monoclinic Be2TeO in #8 by LDA (remark: doubtful: the cell and its end members may not have kept one structure) => mixing enthalpy with respect to P63mc BeO and P63mc BeTe 342.8 meV atom⁻¹